DFT results

When O6 Sn1 Sr1 Ti2 [P4mm] is calculated with PW91 (remark: doubtful: it includes the strain energy of another functional's geometry), the ΔHf is -2.7 eV atom⁻¹.
We ran PBEsol on HfTi3O8 [P2/m] and found that its ΔHf is -3.2 eV atom⁻¹.
We ran rSCAN on O4 Ta1 W1 [Cmmm] (remark: doubtful: it includes the strain energy of another functional's geometry) and found that its ΔHf is -2.4 eV atom⁻¹.
When Fe2 Ni1 [I4/mmm] is calculated with LDA (remark: doubtful: it includes the strain energy of another functional's geometry), the ΔHf is 0.1 eV atom⁻¹.
When Ga2 N1 P1 [P3m1] is calculated with r2SCAN (remark: doubtful: it includes the strain energy of another functional's geometry), the ΔHf is -0.3 eV atom⁻¹.
When Nb2 S3 Te1 [P3m1] is calculated with PBE (remark: doubtful: it includes the strain energy of another functional's geometry), the ΔHf is -0.9 eV atom⁻¹.
When Cd1 O4 Zn3 [P-4m2] is calculated with LDA (remark: doubtful: it includes the strain energy of another functional's geometry), the ΔHf is -1.6 eV atom⁻¹.
We ran PBE on Li8 O6 Ta1 [R-3] and found that its ΔHf is -2.0 eV atom⁻¹.
We ran LDA on Al4 C6 Ta3 [R-3m] (remark: doubtful: it includes the strain energy of another functional's geometry) and found that its ΔHf is -0.3 eV atom⁻¹.
When Mn2 Nb2 Sc1 Ta1 [Imm2] is calculated with RPBE (remark: doubtful: it includes the strain energy of another functional's geometry), the ΔHf is 0.0 eV atom⁻¹.
We ran PBE on C1 Si1 Ta2 [P4/mmm] and found that its ΔHf is 0.1 eV atom⁻¹.
When Mo4S3Se3Te2 [Pm] is calculated with PET-MAD-S 1.6+D3(BJ) (machine-learned potential), the ΔHf is -0.7 eV atom⁻¹.
We ran PW91 on Ga1 N5 Sc2 Y2 [R3m] (remark: doubtful: it includes the strain energy of another functional's geometry) and found that its ΔHf is -1.6 eV atom⁻¹.
We ran LAK on Au1 Ga1 Sc1 [P63mc] (remark: doubtful: it includes the strain energy of another functional's geometry) and found that its ΔHf is -0.7 eV atom⁻¹.
We ran LDA on Pd6GeSi2 [P-62m] (remark: doubtful: it includes the strain energy of another functional's geometry) and found that its ΔHf is -0.7 eV atom⁻¹.
When Sc5 Sn3 [P63/mcm] is calculated with MS2 (remark: doubtful: it includes the strain energy of another functional's geometry), the ΔHf is -0.8 eV atom⁻¹.
We ran PBEsol on Co4 Nb1 Ti1 [F-43m] and found that its ΔHf is -0.3 eV atom⁻¹.
We ran r2SCAN+rVV10 on O5 V1 W1 [I4mm] (remark: doubtful: it includes the strain energy of another functional's geometry) and found that its ΔHf is -2.2 eV atom⁻¹.
When Hf1 N2 Zr1 [C2/m] (ordered variant in C2/m) is calculated with LAK (remark: doubtful: it includes the strain energy of another functional's geometry), the ΔHf is -1.8 eV atom⁻¹.
When AgLaNCl [R3m] is calculated with rev-vdW-DF2, the ΔHf is -1.1 eV atom⁻¹.
When C2 Si1 V1 [P3m1] is calculated with TPSS (remark: doubtful: it includes the strain energy of another functional's geometry), the ΔHf is -0.1 eV atom⁻¹.
We ran PBE on lead zirconium oxide (PbZrO3) [P4mm] and found that its ΔHf is -2.4 eV atom⁻¹.
When Sn1 Te2 Zn1 [P4mm] is calculated with LDA (remark: doubtful: it includes the strain energy of another functional's geometry), the ΔHf is 0.0 eV atom⁻¹.
When NiMn2S4 [Fd-3m] is calculated with PBEsol, the ΔHf is -0.7 eV atom⁻¹.
When Ni1 Pd1 Pt1 [P3m1] is calculated with MACE-MPA-0 (machine-learned potential), the ΔHf is 0.0 eV atom⁻¹.
When Al1 Cu1 O6 Ti2 [P4/mmm] is calculated with SevenNet-0 (machine-learned potential), the ΔHf is -1.9 eV atom⁻¹.
We ran PBEsol on Ge6Si5C [P3m1] and found that its ΔHf is 0.2 eV atom⁻¹.
When 24R-carborundum is calculated with MACE-MPA-0 (machine-learned potential), the ΔHf is -0.3 eV atom⁻¹. As measured, SiC (cubic, F-43m) has a formation enthalpy of -65 kJ/mol, or -0.337 eV/atom.
When spinel nickel(II) chromite [Fd-3m] is calculated with PBEsol, the ΔHf is -1.6 eV atom⁻¹. Experiment gives it a formation enthalpy of -1375.7 kJ/mol (cubic, 298 K).
When TiTaRu2 [Fm-3m] is calculated with MACE-MPA-0 (machine-learned potential), the ΔHf is -0.6 eV atom⁻¹.
When O5 Sn1 Te1 [Amm2] is calculated with PBEsol, the ΔHf is -1.1 eV atom⁻¹.
We ran PW91 on Co1 Ni1 Si2 Zr1 [I-4m2] (remark: doubtful: it includes the strain energy of another functional's geometry) and found that its ΔHf is -0.8 eV atom⁻¹.